DFT results

Within HSE06, ZrO2:La,Y (P21/c monoclinic), La on 6.25% and Y on 6.25% of cation sites, compensating vacancies on 3.12% of O sites (unstressed, disorder represented by a single Zr28La2Y2O62 quasirandom cell) (remark: not checked against measurements) is found to have a shortest pseudocubic lattice parameter of 5.199 angstrom, a median of the three pseudocubic lattice parameters of 5.239 angstrom and a length of the longest pseudocubic cell edge of 5.338 angstrom.
Within LDA, antipolar orthorhombic (Pbca) Hf0.5Zr0.5O2 with Gd on 6.25% of the cation sites, Ti on 3.12% of the cation sites and compensating vacancies on 1.56% of the O sites (stress-free, one quasi-random Zr15Hf14Gd2TiO63 cell) (remark: not checked against measurements) is found to have a shortest pseudocubic lattice parameter of 4.999 angstrom, a median of the three pseudocubic lattice parameters of 5.022 angstrom and a length of the longest pseudocubic cell edge of 5.205 angstrom.
Within PBEsol, O-deficient, Gd-doped monoclinic Hf0.5Zr0.5O2 (P21/c), 12.5% of cation sites holding Gd and 3.12% of O sites empty for charge neutrality (in-plane lattice fixed to the polar phase's (111) plane at +2% biaxial strain, most stable orientation of this phase, one Hf14Zr14Gd4O62 special quasirandom structure) (remark: not checked against measurements) is found to have a shortest pseudocubic lattice parameter of 5.016 angstrom, a median of the three pseudocubic lattice parameters of 5.151 angstrom and a length of the longest pseudocubic cell edge of 5.341 angstrom.
Within PBEsol, antipolar orthorhombic (Pbca) HfO2 with Ta on 12.5% of the cation sites and compensating vacancies on 3.12% of the cation sites (stress-free, one quasi-random Hf27Ta4O64 cell) (remark: not checked against measurements) is found to have a shortest pseudocubic lattice parameter of 4.969 angstrom, a median of the three pseudocubic lattice parameters of 5.037 angstrom and a length of the longest pseudocubic cell edge of 5.202 angstrom.
Within HSE06, P42/nmc-phase ZrO2 whose cation sites are 18.8% Al and whose O sites are 4.69% vacant, the vacancies compensating the dopant (unstressed, disorder represented by a single Zr26Al6O61 quasirandom cell) (remark: not checked against measurements; the tetragonal cell is distorted, and is tetragonal only on average) is found to have a shortest pseudocubic lattice parameter of 5.007 angstrom, a median of the three pseudocubic lattice parameters of 5.065 angstrom and a length of the longest pseudocubic cell edge of 5.176 angstrom.
Ti-doped m-Hf0.5Zr0.5O2 (P21/c), 18.8 cat% Ti (unstressed, disorder represented by a single Hf13Zr13Ti6O64 quasirandom cell) was studied in HSE06 (remark: not checked against measurements), where its shortest pseudocubic lattice parameter equals 5.084 angstrom, its median of the three pseudocubic lattice parameters equals 5.124 angstrom and its length of the longest pseudocubic cell edge equals 5.294 angstrom.
non-polar orthorhombic (Pbcn) HfO2 with Sr on 6.25% of the cation sites and compensating vacancies on 3.12% of the O sites, with the dopants filling adjacent cation planes in turn, normal to the polar phase's b axis (variable-cell relaxation to zero stress, Hf30Sr2O62 supercell) was studied in PBEsol (remark: not checked against measurements), where its shortest pseudocubic lattice parameter equals 4.961 angstrom, its median of the three pseudocubic lattice parameters equals 5.217 angstrom and its length of the longest pseudocubic cell edge equals 5.665 angstrom.
Within r2SCAN, baddeleyite-type (P21/c) ZrO2 with Al substituting 6.25% of the cations, dopant-compensating vacancies on 1.56% of the O sites and additional uncompensated vacancies on 3.12% of the O sites (unstressed, disorder represented by a single Zr30Al2O61 quasirandom cell) (remark: not checked against measurements) is found to have a shortest pseudocubic lattice parameter of 5.144 angstrom, a median of the three pseudocubic lattice parameters of 5.184 angstrom and a length of the longest pseudocubic cell edge of 5.311 angstrom.
Within r2SCAN+rVV10, P42/nmc-phase ZrO2 whose cation sites are 3.12% Ca and whose O sites are 1.56% vacant, the vacancies compensating the dopant (in-plane lattice fixed to the polar phase's (111) plane at -1% biaxial strain, most stable orientation of this phase, one Zr31CaO63 special quasirandom structure) (remark: not checked against measurements) is found to have a shortest pseudocubic lattice parameter of 5.083 angstrom, a median of the three pseudocubic lattice parameters of 5.084 angstrom and a length of the longest pseudocubic cell edge of 5.191 angstrom.
Within PBEsol, P42/nmc Hf0.5Zr0.5O2 containing 6.25 cation% La, 3.12 cation% Ti and compensating vacancies on 1.56% of O sites (unstressed, disorder represented by a single Zr15Hf14La2TiO63 quasirandom cell) (remark: not checked against measurements) is found to have a shortest pseudocubic lattice parameter of 5.095 angstrom, a median of the three pseudocubic lattice parameters of 5.115 angstrom and a length of the longest pseudocubic cell edge of 5.180 angstrom.
silicon-doped tetragonal ZrO2 (P42/nmc) with 6.25% of cation sites taken by Si and 1.56% of O sites empty without charge compensation (unstressed, disorder represented by a single Zr30Si2O63 quasirandom cell) was studied in PBEsol (remark: not checked against measurements), where its shortest pseudocubic lattice parameter equals 5.049 angstrom, its median of the three pseudocubic lattice parameters equals 5.059 angstrom and its length of the longest pseudocubic cell edge equals 5.152 angstrom.
titanium-doped tetragonal-phase ZrO2 (P42/nmc), doping level 6.25% of cation sites (in-plane lattice fixed to the polar phase's (001) plane at -1% biaxial strain, most stable orientation of this phase, one Zr30Ti2O64 special quasirandom structure) was studied in LDA (remark: not checked against measurements), where its shortest pseudocubic lattice parameter equals 4.945 angstrom, its median of the three pseudocubic lattice parameters equals 5.040 angstrom and its length of the longest pseudocubic cell edge equals 5.149 angstrom.
Within PBEsol, zirconium-doped tetragonal-phase HfO2 (P42/nmc), doping level 25% of cation sites (unstressed, disorder represented by a single Hf24Zr8O64 quasirandom cell) is found to have a shortest pseudocubic lattice parameter of 5.051 angstrom, a median of the three pseudocubic lattice parameters of 5.051 angstrom and a length of the longest pseudocubic cell edge of 5.171 angstrom.
Within r2SCAN, scandium and tantalum co-doped ZrO2, monoclinic P21/c polymorph, 6.25% and 6.25% of cation sites respectively (unstressed, disorder represented by a single Zr28Sc2Ta2O64 quasirandom cell) (remark: not checked against measurements) is found to have a shortest pseudocubic lattice parameter of 5.137 angstrom, a median of the three pseudocubic lattice parameters of 5.208 angstrom and a length of the longest pseudocubic cell edge of 5.316 angstrom.
Mg:ZrO2 in the antipolar Pbca phase, 3.12 cation% Mg, with compensating V_O on 1.56% of O sites (in-plane lattice fixed to the polar phase's (111) plane at -2% biaxial strain, most stable orientation of this phase, one Zr31MgO63 special quasirandom structure) was studied in PBEsol (remark: not checked against measurements), where its shortest pseudocubic lattice parameter equals 4.996 angstrom, its median of the three pseudocubic lattice parameters equals 5.050 angstrom and its length of the longest pseudocubic cell edge equals 5.207 angstrom.
the antipolar Pbca polymorph of ZrO2 containing 12.5% niobium in its cation sublattice and 6.25% nitrogen in its anion sublattice (unstressed, disorder represented by a single Zr28Nb4O60N4 quasirandom cell) was studied in PBEsol (remark: not checked against measurements), where its shortest pseudocubic lattice parameter equals 5.000 angstrom, its median of the three pseudocubic lattice parameters equals 5.062 angstrom and its length of the longest pseudocubic cell edge equals 5.232 angstrom.